First-principles data

LDA on r2SCAN+rVV10 geometries predicts that a Pca2_1 HfO₂ (011) slab in vacuum (8 cation layers) (top and bottom surfaces each with 3 adsorbed HCl per 37 Å² cell, polar direction c) (remark: not checked against measurements; includes the effect of the field from its faces' net charge; it may have no barrier to the lower form; rough, as the bare film leaves this phase; only metastable) has an average adsorption energy E_ads per HCl molecule, referenced to the clean slab (negative if favourable) of -1.460 eV.
PBEsol on r2SCAN+rVV10 geometries gives a Pca2_1 Hf₀.₅Zr₀.₅O₂ (001) slab in vacuum (6 cation layers) (polar axis c, Hf and Zr in alternate planes, at +3% biaxial strain, with 1 × (OH⁻ added on the positive face and H⁺ added on the negative face) per 28 Å² cell) (remark: not checked against measurements; includes the effect of the field from its faces' net charge; rough, as the bare film leaves this phase) a total-energy change per pair of compensating surface charges, relative to the bare film, with H₂O consumed (negative if favored) of -0.287 eV.
LDA on r2SCAN+rVV10 geometries gives a Pca2_1 ZrO₂ (001) slab in vacuum (4 cation layers) (polar direction c, 27 Å² surface cell with 1 H⁺ attached to the negative face and 1 OH⁻ to the positive face) (remark: not checked against measurements; rough, as the bare film leaves this phase) a total-energy change per pair of compensating surface charges, relative to the bare film, with H₂O consumed (negative if favored) of -1.587 eV.